AgCu2Ga (space group P4/mmm)
functional: r²SCAN
formation enthalpy: 0.0 eV atom⁻¹